{"compound": "CrRbGeSe₃", "space_group": "P2₁/m", "method": "r2SCAN+rVV10 shifted to the HSE06 gap", "refractive index at long wavelengths": 2.95, "electronic permittivity": 8.70, "refractive index at 589 nm": 3.43, "birefringence at long wavelengths": 0.790, "birefringence at 589 nm": 1.338, "onset of direct absorption at 1 per μm [eV]": 1.41}
{"compound": "Ni₆OF₁₁", "space_group": "Amm2", "method": "r2SCAN+U", "net moment [μB/atom]": 0.00}
{"compound": "Os₂LiRbO₈", "space_group": "C2/m", "method": "r2SCAN meta-GGA", "electron density of states mass [m_e]": 4.7, "effective density of conduction states at 300 K [per cm³]": 2.6e+20, "distance to the next conduction band of its spin [eV]": 0.08, "hole mass [m_e]": 40, "hole density of states mass [m_e]": 16, "effective density of valence states at 300 K [per cm³]": 1.6e+21}
{"compound": "La5AgSn2", "space_group": "I4/mmm", "method": "r2SCAN meta-GGA", "mean Bader charge (La) [e]": 0.80, "mean Bader charge (Ag) [e]": -0.84, "mean Bader charge (Sn) [e]": -1.59}
{"compound": "MoNb₇", "space_group": "P4/mmm", "method": "r2SCAN meta-GGA", "shear modulus [GPa]": 30.7, "Young's modulus [GPa]": 87.2, "Poisson ratio": 0.42, "density [g/cm³]": 8.78, "hydrostatic bulk modulus [GPa]": 186, "universal anisotropy index": 2.6}
{"compound": "Ir₂RuTe₆", "space_group": "C2/m", "method": "r2SCAN meta-GGA", "nearest neighbours (Ir–Te) [Å]": 2.61, "nearest neighbours (Ru–Te) [Å]": 2.65}
{"compound": "GaLiNa₂Br₄", "space_group": "Imma", "method": "r2SCAN+rVV10", "electron density of states mass [m_e]": 0.76, "effective density of conduction states at 300 K [per cm³]": 1.7e+19, "distance to the next conduction band [eV]": 0.21, "hole mass [m_e]": 1.8, "hole density of states mass [m_e]": 5.4, "effective density of valence states at 300 K [per cm³]": 3.2e+20}
{"compound": "C₁₄H₁₀O₈", "space_group": "C2/c", "method": "r2SCAN+rVV10", "energy above hull [meV/atom]": 248, "cohesive energy [eV/atom]": 5.26, "density [g/cm³]": 1.64}
{"compound": "wolframite-type nickel molybdate", "method": "r2SCAN+U shifted to the HSE06 gap", "onset of direct absorption at 1 per μm [eV]": 3.36, "theoretical onset above band gap [eV]": 0.08, "onset of direct absorption at 10 per μm [eV]": 3.58, "direct absorption at 589 nm [per μm]": 0.00, "efficiency of an ideal solar cell 0.5 μm thick by direct absorption [%]": 1.9}
{"compound": "RhZr₂B₆", "space_group": "Pbam", "method": "r2SCAN meta-GGA", "colour CIELAB (L*)": 74, "colour CIELAB (a*)": 2, "colour CIELAB (b*)": 0.00, "colour CIELAB (C*)": 2}
{"compound": "Bi₅Ca₂Sr₄", "space_group": "Ibam", "method": "r2SCAN+rVV10", "resistivity times mean free path along worst axis [×10⁻¹⁶ Ω m²]": 134}
{"compound": "AgAlS₂O₈", "space_group": "C2/m", "method": "r2SCAN meta-GGA", "elastic constant (C11) [GPa]": 121, "elastic constant (C12) [GPa]": 62.1, "elastic constant (C13) [GPa]": 29.8, "elastic constant (C22) [GPa]": 218, "elastic constant (C23) [GPa]": 40.4, "elastic constant (C33) [GPa]": 71.0}
{"compound": "Ba(ClO₄)₂·3H₂O", "space_group": "P6₃/m", "method": "r2SCAN meta-GGA", "quadrupole coupling size (Cl) [MHz]": 0.038, "highest NQR line (Cl) [MHz]": 0.019}
{"compound": "HoTlNa₂I₆", "space_group": "R3", "method": "r2SCAN+rVV10", "remark": "4f levels left out", "energy above hull [meV/atom]": 32, "density [g/cm³]": 4.90, "formation energy with spin-orbit coupling [eV/atom]": -1.317}
{"compound": "Au₆Pd₇Ca₄", "space_group": "Im3̄m", "method": "r2SCAN meta-GGA", "energy of formation [eV/atom]": -0.59}
{"compound": "BiAuLi₂", "space_group": "F4̄3m", "method": "r2SCAN meta-GGA", "wavelength (dip in reflectance) [nm]": 560, "reflectance (dip in reflectance) [%]": 38}
{"compound": "In₃PdCa₃Ge₂", "space_group": "P6̄2m", "method": "r2SCAN meta-GGA", "colour CIELAB (L*)": 81, "colour CIELAB (a*)": -3, "colour CIELAB (b*)": 6, "colour CIELAB (C*)": 7}
{"compound": "Zn₉Cu₂Zr₃", "space_group": "Immm", "method": "r2SCAN meta-GGA", "volume [Å³/atom]": 15.4}
{"compound": "SrNiGeSi2", "space_group": "I4mm", "method": "r2SCAN meta-GGA", "colour CIELAB (L*)": 77, "colour CIELAB (a*)": 0.00, "colour CIELAB (b*)": -4, "colour CIELAB (C*)": 4}
{"compound": "AlPbBrCl₄", "space_group": "C2/m", "method": "r2SCAN+rVV10", "mean Bader charge (Pb) [e]": 1.28, "mean Bader charge (Al) [e]": 2.46, "mean Bader charge (Br) [e]": -0.54, "mean Bader charge (Cl) [e]": -0.80}
{"compound": "rhombohedral europium oxyfluoride", "method": "r2SCAN meta-GGA", "bulk over shear modulus": 2.11, "longitudinal sound speed [km/s]": 5.35, "transverse sound speed [km/s]": 2.88, "mean sound speed [km/s]": 3.22, "Debye temperature [K]": 397, "minimum lattice thermal conductivity [W/(m K)]": 1.1}
{"compound": "PtAgF₆", "space_group": "C2/c", "method": "r2SCAN meta-GGA", "gap slope with pressure [meV/GPa]": 5.6, "theoretical gap slope with log volume [eV]": -0.22, "theoretical least direct gap slope with log volume [eV]": -0.27, "log moment slope with log volume": -0.15, "hydrostatic bulk modulus [GPa]": 39.6}
{"compound": "Sc2Se3", "space_group": "Immm", "experimental value": "Sc2Se3 (Sc2S3 type, orthorhombic, Fddd): density 4.55 g/cm³ (298 K)", "method": "r2SCAN meta-GGA", "shear modulus [GPa]": 35.1, "Young's modulus [GPa]": 86.0, "Poisson ratio": 0.22, "density [g/cm³]": 4.43, "hydrostatic bulk modulus [GPa]": 49.4, "universal anisotropy index": 0.74}
{"compound": "ScBeLa₃S₇", "space_group": "P6₃", "method": "HSE06 hybrid DFT", "theoretical least direct gap [eV]": 1.98, "theoretical band gap with spin-orbit coupling [eV]": 1.92}